First-principles data

| crystal | case | theory | remark | mean ICOHP of the intact back bonds to Si, Ti before the modification (surface Ti bonded to 1 Br of the added atoms) [eV] | mean ICOHP of the intact back bonds to Si, Ti after the modification (surface Ti bonded to 1 Br of the added atoms) [eV] |
|---|---|---|---|---|---|
| C54-TiSi2(001), restructured from the clean surface, after adsorbing 0.6 Br per nm² | surface area of 1.57 nm² per cell | r2SCAN+rVV10 | a rebuilt layer, which a real surface needn't reach; from a provisional projection | -1.90 | -1.89 |